First-principles data

YRh2Ge2 [I4/mmm], (001) surface, ending in half a plane of Y over Ge by r2SCAN => E_surf 1.31 J m⁻²
NaUO2(BO3) [Pbcm], (100) facet, Na-terminated, with O beneath, from the bulk band edges by r2SCAN => ionization potential 6.33 eV
TaWIr6 [P-6m2], (10-11) facet, WIr-terminated, with 2 Ir beneath by r2SCAN => work function Φ 4.77 eV
MgBeSn2As4 [I-4], antimony incorporated on the tin sublattice (Sb_{Sn}), site 2b at 0 0 0.5 by r2SCAN+rVV10 with HSE06 band edges => (+1/0) level relative to the valence band maximum 1.11 eV, (+1/0) level's depth below the conduction band minimum 0.16 eV
As3SeI7 [Cm] by r2SCAN+rVV10 => formation energy from the elements -0.17 eV/atom
ordered TaSe1.5S0.5 [P-1] by r2SCAN+rVV10 => cell volume per atom 21.9 Å3/atom
Mg5ZnO6 [C2/m], lithium incorporated on the zinc sublattice (Li_{Zn}), in the growth that favours it most by r2SCAN with HSE06 band edges (remark: further charges may be stable) => defect formation energy at mid-gap -0.81 eV
BaSm2PtO5 [P4/mbm], missing barium atom (v_{Ba}), in the growth that favours it most by r2SCAN with HSE06 band edges (remark: further charges may be stable) => formation energy (charge -1, Fermi level at VBM) 3.18 eV, formation energy (charge -2, Fermi level at VBM) 4.02 eV
B2 RuSi, isolated Fe solute atom by r2SCAN (remark: it replaces Si) => ΔH_sol at saturation 0.00 eV, misfit volume ΔV 0.7 Å³ per solute atom, impurity moment μ_imp 3.3 Bohr magnetons
Sr2MgPt [R3m] by r2SCAN+rVV10 => formation energy from the elements -0.51 eV/atom
ZrNb5C5 [C2/m], (101) facet, ZrNb5C5-terminated, with ZrNb5C5 beneath by r2SCAN => surface relaxation Δz of the outer Zr atoms (relative to the slab center, outward positive) -0.02 angstrom
ordered W0.5Mo0.5O3 [Amm2] by r2SCAN => cell volume per atom 14.1 Å3/atom
Ca2LaCu2Ge2 [R-3m] by r2SCAN+rVV10 => cell volume per atom 25.2 Å3/atom
Sr5Cd2Sb5F [Cmcm], (010) surface, ending in half a plane of Sb over Sr by r2SCAN+rVV10 => work function Φ 3.84 eV
ZrCo4Zn [F-43m], (100) facet, terminated by half a layer of Zn, with 2 Co beneath by r2SCAN => work function Φ 4.49 eV
Ca3ZnO4 [P4/mmm], (111) surface, ending in CaO over CaO and ZnO, from the bulk band edges by r2SCAN => EA 1.14 eV